SiO2 on Si(001) under 1.5% biaxial compression, O atom (bonded to 2 Si at 1.63 to 1.69 Å with an angle of 117°; 3.3 Å from the defect's centre; 0.5 Å into the Si from the interface) at a Si dangling bond (backed by three Si, a model of the Pb1 centre) (charge 0; spin moment 1 μB; 1.0 Å into the Si from the interface) in a stack by HSE06 (remark: one small model of the interface) -> q_IAO(O) in the ground state -0.88 e
Al2O3 on InGa3Zn2O8 (both amorphous), O atom (bonded to 1 H at 0.98 Å, 1 Al at 1.84 Å and 1 Ga at 1.88 Å; bonded to the added H; 0.2 Å into the amorphous InGa3Zn2O8 from the interface) at an O vacancy with added 2 H (charge +4; 0.7 Å into the amorphous InGa3Zn2O8 from the interface) in a stack by HSE06 (remark: one small model of the interface; includes a wider rearrangement of the stack; the passivant doesn't stay bonded at the defect) -> q_IAO(O) in the ground state -0.73 e
SiO2 on the polar planes of SiC (4H polytype), O atom (bonded to 2 Si at 1.62 to 1.63 Å with an angle of 147°; 3.2 Å from the defect's centre; 3.8 Å into the amorphous SiO2 from the interface at the Si face (0001) of 4H-SiC) at a Si dangling bond (backed by three O) (charge 0; spin moment 1 μB; 4.6 Å into the amorphous SiO2 from the interface at the Si face (0001) of 4H-SiC) in a stack by HSE06 (remark: one small model of the interface) -> q_IAO(O) in the ground state -0.92 e
m-ZrO2(001)/a-SiO2 heterostructure, O atom (bonded to 3 Zr at 2.06 to 2.11 Å; 5.9 Å into the monoclinic ZrO2 from the interface) in a stack by HSE06 (remark: one small model of the interface) -> q_IAO(O) in the ground state -0.77 e
HfO2 on GaAs(001) with Ga termination, O atom (bonded to 2 Ga at 1.85 to 1.86 Å and 1 Hf at 2.12 Å; 0.1 Å into the GaAs from the interface) in a stack by HSE06 (remark: one small model of the interface) -> q_IAO(O) in the ground state -0.78 e
amorphous HfO2 on amorphous In3GaZn2O8, O atom (bonded to 1 Ga at 1.85 Å and 2 Hf at 2.00 to 2.15 Å; 0.4 Å into the amorphous HfO2 from the interface) in a stack by HSE06 (remark: one small model of the interface) -> q_IAO(O) in the ground state -0.76 e
Al2O3-on-Al0.25Ga0.75N heterostructure with (0001) substrate orientation, O atom (bonded to 3 Al at 1.85 to 1.90 Å; 2.4 Å from the defect's centre; 1.3 Å into the amorphous Al2O3 from the interface at the N face (000-1) of Al0.25Ga0.75N) at an O vacancy (charge +1; spin moment 1 μB; 3.2 Å into the amorphous Al2O3 from the interface at the N face (000-1) of Al0.25Ga0.75N) in a stack by HSE06 (remark: one small model of the interface; the glass has partly ordered) -> q_IAO(O) in the ground state -0.87 e
HfO2 on SiO2 (both amorphous), O atom (bonded to 1 Si at 1.63 Å and 2 Hf at 2.13 to 2.20 Å; 4.6 Å from the defect's centre; 1.0 Å into the amorphous HfO2 from the interface) at an O vacancy (charge -1; spin moment 1 μB; 3.1 Å into the amorphous SiO2 from the interface) in a stack by HSE06 (remark: one small model of the interface) -> q_IAO(O) in the ground state -0.83 e
GeO2/Ge(111) stack, O atom (bonded to 2 Ge at 1.75 to 1.79 Å with an angle of 135°; 0.6 Å into the amorphous GeO2 from the interface) in a stack by HSE06 (remark: one small model of the interface) -> q_IAO(O) in the ground state -0.84 e
Si0.75Ge0.25(001)/SiO2 heterostructure with the Si0.75Ge0.25 epitaxially strained to Si, O atom (bonded to 2 Si at 1.61 to 1.67 Å with an angle of 130°; 3.5 Å from the defect's centre; 1.3 Å into the amorphous SiO2 from the interface) at an O vacancy with added F (charge 0; spin moment 1 μB; 3.8 Å into the amorphous SiO2 from the interface) in a stack by HSE06 (remark: one small model of the interface; the alloy is an ordered stand-in) -> q_IAO(O) in the ground state -0.90 e
amorphous InGaZnO4 capped with amorphous SiO2 (model no. 2), O atom (bonded to 1 W at 1.74 Å and 1 Ga at 2.01 Å with an angle of 140°; bonded to the added W; 6.1 Å into the amorphous InGaZnO4 from the interface) at W on Ga's site with added H (charge +4; 5.9 Å into the amorphous InGaZnO4 from the interface) in a stack by HSE06 (remark: one small model of the interface; includes a wider rearrangement of the stack) -> q_IAO(O) in the ground state -0.61 e
HfO2 on In2O3 (both amorphous), O atom (bonded to 3 Hf at 2.08 to 2.48 Å and 1 In at 2.21 Å; 2.4 Å into the amorphous HfO2 from the interface) in a stack by HSE06 (remark: one small model of the interface) -> q_IAO(O) in the ground state -0.80 e
Hf0.5Zr0.5O2 on Si(001) with an interfacial SiO2 layer, O atom (bonded to 1 Zr at 2.01 Å and 2 Hf at 2.05 to 2.21 Å; 4.6 Å into the amorphous Hf0.5Zr0.5O2 from the SiO2/Hf0.5Zr0.5O2 interface nearest the channel's upper face) in a stack by HSE06 (remark: one small model of the interface) -> q_IAO(O) in the ground state -0.75 e
Al2O3 on In3GaZn2O8 (both amorphous), O atom (bonded to 2 Zn at 1.94 to 2.11 Å and 2 In at 2.17 to 2.20 Å; 7.0 Å into the amorphous In3GaZn2O8 from the interface) in a stack by HSE06 (remark: one small model of the interface) -> q_IAO(O) in the ground state -1.09 e
ZrO2 on Al2O3 (both amorphous), O atom (bonded to 3 Al at 1.75 to 1.93 Å; 1.2 Å from the defect's centre; 3.2 Å into the amorphous Al2O3 from the interface) at an O vacancy (charge +2; 3.1 Å into the amorphous Al2O3 from the interface) in a stack by HSE06 (remark: one small model of the interface; includes a wider rearrangement of the stack; atoms move off their sites; the defect has rebonded away from its first site) -> q_IAO(O) in the ground state -0.89 e
amorphous Al2O3 on amorphous InGaZnO4, O atom (bonded to 1 Ga at 1.81 Å, 1 Zn at 1.88 Å and 1 In at 2.16 Å; 1.7 Å into the amorphous InGaZnO4 from the interface) in a stack by HSE06 (remark: one small model of the interface) -> q_IAO(O) in the ground state -0.97 e